First-principles data

DFT-PBEsol predicts that Ge5N8Sr2 (Pmn21) has a ρ of 5.17 g/cm3.
r2SCAN+rVV10 predicts that Sr6O5 (P-1) has a ρ of 4.74 g/cm3, a signed distance to the hull of all other phases (positive above) of 79 meV per atom, a cohesive energy of 5.04 eV/atom and an electronic density of states at the Fermi level N(EF) of 0.08 per eV per atom.
r2SCANh gives C12FrN12O11Rb11S (P1) a ρ of 3.07 g/cm3.
DFT-r2SCAN gives lithium zinc indium sulfide (LiZn3InS5) (P1) a ρ of 3.83 g/cm3, a signed distance to the hull of all other phases (positive above) of 22 meV per atom and a cohesive energy of 3.34 eV/atom.
DFT-r2SCAN predicts that intermetallic PtAg3 (P63/mmc) has a ρ of 12.91 g/cm3, a signed distance to the hull of all other phases (positive above) of 41 meV per atom, a cohesive energy of 3.58 eV/atom and an electronic density of states at the Fermi level N(EF) of 0.28 per eV per atom.
DFT-r2SCAN gives intermetallic Ra2BaLaPd4 (Pmm2) a ρ of 7.72 g/cm3, a signed distance to the hull of all other phases (positive above) of 71 meV per atom, a cohesive energy of 3.71 eV/atom and an electronic density of states at the Fermi level N(EF) of 0.54 per eV per atom.
DFT-r2SCAN gives indium zirconium nitride (In2Zr9N8) (P-3m1) a ρ of 7.35 g/cm3, a signed distance to the hull of all other phases (positive above) of 43 meV per atom, a cohesive energy of 6.63 eV/atom and an electronic density of states at the Fermi level N(EF) of 0.39 per eV per atom.
r2SCAN+rVV10 predicts that potassium mercury iodide (KHg2I) (Cmcm) has a ρ of 6.74 g/cm3, a signed distance to the hull of all other phases (positive above) of 88 meV per atom and a cohesive energy of 1.71 eV/atom.
r2SCAN+rVV10 predicts that caesium metaborate (CsBO2) (Pnma) has a ρ of 4.09 g/cm3, a signed distance to the hull of all other phases (positive above) of 40 meV per atom and a cohesive energy of 5.62 eV/atom. In the lab, CsBO2 (cubic) shows a density of 3.7 g/cm³ (approximate).
DFT-r2SCAN predicts that cobalt gallium nitride (CoGa2N3) (P-4m2) has a ρ of 6.10 g/cm3, a signed distance to the hull of all other phases (positive above) of 112 meV per atom, a cohesive energy of 4.45 eV/atom and an electronic density of states at the Fermi level N(EF) of 0.26 per eV per atom.
DFT-PBEsol gives niobium(IV) sulfide (NbS2) (I4/m) a ρ of 4.08 g/cm3, a signed distance to the hull of all other phases (positive above) of 119 meV per atom and an electronic density of states at the Fermi level N(EF) of 0.64 per eV per atom. Measurements on NbS2 (rhombohedral, R3m) find a density of 4.4 g/cm³ (298 K).
r2SCAN+rVV10 gives As2Ca3Se2Sn2 (R-3m) a ρ of 4.65 g/cm3, a signed distance to the hull of all other phases (positive above) of 19 meV per atom and a cohesive energy of 4.16 eV/atom.
r2SCAN+rVV10 predicts that In3S2Se3Ti (Pm) has a ρ of 5.39 g/cm3, a signed distance to the hull of all other phases (positive above) of 143 meV per atom, a cohesive energy of 3.82 eV/atom and an electronic density of states at the Fermi level N(EF) of 0.25 per eV per atom.
DFT-PBEsol gives Al3Ga5GeO14 (P1) a ρ of 5.59 g/cm3 and a signed distance to the hull of all other phases (positive above) of 25 meV per atom.
DFT-r2SCAN predicts that Nb2CS2 (Cmmm) has a ρ of 4.86 g/cm3, a signed distance to the hull of all other phases (positive above) of 361 meV per atom, a cohesive energy of 5.96 eV/atom and an electronic density of states at the Fermi level N(EF) of 0.30 per eV per atom.
r2SCAN+rVV10 gives AsInO6Sn (P-31c) a ρ of 6.64 g/cm3, a signed distance to the hull of all other phases (positive above) of 57 meV per atom and a cohesive energy of 4.63 eV/atom.
DFT-r2SCAN predicts that lithium titanium tantalum nitride (LiTi2Ta2N5) (R-3m) has a ρ of 8.87 g/cm3, a signed distance to the hull of all other phases (positive above) of 120 meV per atom, a cohesive energy of 6.56 eV/atom and an electronic density of states at the Fermi level N(EF) of 0.20 per eV per atom.
DFT-r2SCAN predicts that Ca2CsLu9Na4O18 (C2/m) has a ρ of 6.81 g/cm3 and a cohesive energy of 6.17 eV/atom.
DFT-r2SCAN gives TiV2O4 (Fd-3m) a ρ of 4.67 g/cm3 and a cohesive energy of 6.40 eV/atom.
r2SCAN+rVV10 gives lead yttrium bismuth telluride (Pb3Y8Bi5Te24) (Cm) a ρ of 6.52 g/cm3, a cohesive energy of 3.85 eV/atom and an electronic density of states at the Fermi level N(EF) of 0.363 per eV per atom.
r2SCAN+rVV10 predicts that AcAsSe4Sr4 (I4/m) has a ρ of 5.17 g/cm3, a signed distance to the hull of all other phases (positive above) of 32 meV per atom and a cohesive energy of 4.78 eV/atom.
r2SCAN+rVV10 gives LiAl3P2Te2 (P-4m2) a ρ of 3.44 g/cm3, a signed distance to the hull of all other phases (positive above) of 44 meV per atom and a cohesive energy of 3.85 eV/atom.
r2SCAN+rVV10 predicts that B4O12Sc3Tl (R32) has a ρ of 4.46 g/cm3, a signed distance to the hull of all other phases (positive above) of 28 meV per atom and a cohesive energy of 6.62 eV/atom.
DFT-r2SCAN gives scandium titanium nitride (Sc3Ti3N5) (P21/m) a ρ of 4.64 g/cm3, a signed distance to the hull of all other phases (positive above) of 43 meV per atom, a cohesive energy of 6.46 eV/atom and an electronic density of states at the Fermi level N(EF) of 0.35 per eV per atom.